gas-phase ligand-exchange reaction Ta(CH3)3Cl2 + SiH3N(CH3)2 → Ta(N(CH3)2)(CH3)3Cl + SiH3Cl by ωB97X-D3(BJ) => first reactant's reacting Ta–Cl bond length 2.33 Å, MBO of the reacting Ta–Cl bond in reactant 1 1.11, net charge on the Ta atom in reactant 1 by Hirshfeld partitioning 0.68 e, d(Si–N) of the reacting bond in the second reactant 1.72 Å, Si-N Mayer BO (reacting bond, reactant 2) 1.11, q_Hirshfeld(Si) in reactant 2 0.34 e